With r2SCAN, we obtain for the (0001) facet of NbRu3 (#194) (6.5 Å thin film) a near-Fermi-level density of states (DOS, window half-width ≈ 0.2 eV) of 1.092 states/eV per atom. With PBEsol, we obtain for a Si substitutional on Al in Fe7Al (#139) (substituted fraction x = 1/4) a near-Fermi-level density of states (DOS, window half-width ≈ 0.4 eV) of 0.992 states/eV per atom, a near-EF spin polarization of 15.04 %, a total spin moment per cell of 54.38 Bohr magnetons and a maximum site-projected spin moment of 2.279 Bohr magnetons. With r2SCAN, we obtain for a Ge substitutional on Sb in Ti4C2SbP (#187) (substituted fraction x = 1/4) a near-Fermi-level density of states (DOS, window half-width ≈ 0.4 eV) of 0.440 states/eV per atom. With PBEsol, we obtain for Sr4Nb3O10 (I4/mmm) a near-Fermi-level density of states (DOS, window half-width ≈ 0.4 eV) of 0.250 states/eV per atom. Calculations on Zr2ScIr6Co3 (#12) with PBEsol (remark: doubtful: the cell and its end members may not have kept one structure) yield a ZrIr2Co–ScIr2Co mixing energy (P4/mmm endmembers as reference) of 3.294 meV atom⁻¹. With r2SCAN+rVV10, we obtain for SrNi2ZnF8 (Cmmm) a total magnetic moment per atom of 0.33 μ_B/atom. With rVV10, we obtain for a two-dimensional structure of TeSe2 (#5) (layer count 2) a hole effective mass mh* harmonically averaged over directions of 0.397 m₀. Calculations on a Sn substitutional on Ga (site 2 of 4) in Ga4B2As3Sb3 (#156) (Sn doping level: 25%) with vdW-DF-cx yield a calculated HOMO-LUMO gap of 0.000 eV. Calculations on the (100) facet of Co2NiAl (#119) (3.6 Å thin film) with PBEsol yield a work function Φ of 4.65 eV. With SevenNet-l3i5 (machine-learned potential), we obtain for a neutral vacant Sr site in CsSrF3 (#127) (30-atom host supercell, chemical potentials taken from the elemental phases) an E_f of 12.38 eV. Calculations on the (010) facet of alpha-RuP4 (9.3 Å thin film) with LDA yield an E_vac − E_CBM of 5.14 eV. Calculations on TiTaWAl (P4mm) with MS-PBEl (remark: doubtful: it includes the strain energy of another functional's geometry) yield an E_f of -0.22 eV atom⁻¹. Calculations on a Nb substitutional on Ta in Zr3TaS8 (#166) (substituted fraction x = 1/4) with optB88-vdW yield a near-Fermi-level density of states (DOS, window half-width ≈ 0.4 eV) of 0.328 states/eV per atom. Calculations on an Al substitutional on Sn in Au7AgIn2Sn2 (#12) (substituted fraction x = 1/4) with PET-OMat-S (machine-learned potential) yield an energy of substitution of 0.20 eV. Calculations on an In substitutional on Si in petedunnite (CaZnSi2O6) (substituted fraction x = 1/8) with r2SCAN yield a total spin moment per cell of 1 Bohr magnetons and a maximum site-projected spin moment of 0.470 Bohr magnetons. Calculations on the (010) facet of MgCd4Se2Te3 (#8) (4.5 Å thin film) with PBEsol yield a surface energy of 0.26 J/m². Calculations on the (100) facet of TiNb4 (#12) (13.4 Å thin film) with SG4 yield a surface energy of 2.71 J/m². With MACE-MPA-0 (machine-learned potential), we obtain for CoPdNi2 (#156) a GH of 81.25 GPa, a polycrystalline Young's modulus (Hill) of 213.9 GPa, a C11 of 325.4 GPa, a C12 of 162.7 GPa, a C13 of 112.4 GPa and a C33 of 325.0 GPa. Calculations on MgLaNi2As2 (#164) with r2SCAN yield a near-Fermi-level density of states (DOS, window half-width ≈ 0.2 eV) of 0.489 states/eV per atom. Calculations on Hf2Ta5NbC8 (#160) with PBEsol yield a near-Fermi-level density of states (DOS, window half-width ≈ 0.4 eV) of 0.284 states/eV per atom. With HSE06+BSE, we obtain for the (100) facet of BaAl2S4 (#97) (3.8 Å thin film) an exciton binding energy (lowest direct state) of 1.601 eV and a spectral position of the lowest-energy bright exciton of 2.951 eV. Calculations on a neutral vacant Eu site in Eu2PI (#166) (28-site supercell) with r2SCAN (remark: doubtful: the average over energy may be far from the value at the Fermi level itself, and can even change the other way) yield a near-Fermi-level density of states (DOS, window half-width ≈ 0.4 eV) of 3.290 states/eV per atom. Calculations on NbW3Mo2 (#123) with PBEsol yield an E_f of -0.06 eV atom⁻¹. Calculations on the (110) facet of RuIr8 (#139) (11.5 Å thin film) with HISS yield a near-Fermi-level density of states (DOS, window half-width ≈ 0.2 eV) of 0.737 states/eV per atom.